When tetragonal YAuIn$_{5}$ [P4/mmm, tetragonal] is calculated with HSE06, the ΔE$_{f}$ is -0.35 eV/atom.

When Ir2CoNi [I-4m2] is calculated with HSE06 (remark: doubtful: a missing or small moment may come from starting with too little spin, or none), the density of states within about 0.2 eV of the Fermi energy is 0.688 states/eV per atom and the average band velocity magnitude at E$_{F}$ is 4.624 10⁵ m/s.

We ran r2SCAN on monoclinic Ge$_{2}$O$_{3}$ [P2$_{1}$/c, monoclinic] and found that its harmonic mean of the directional hole effective masses is 1.723 mₑ.

When tetragonal Hf$_{2}$Au$_{3}$Zn [P4mm, tetragonal] is calculated with r2SCAN, the average volume per atom is 18.1 A^3/atom.